Calculated properties

## V2MnMo in #123
rMS-RPBEl results
remark: doubtful: it includes the strain energy of another functional's geometry
ΔH_mix relative to VMo (Pm-3m) and VMn (Pm-3m): 71.01 meV/atom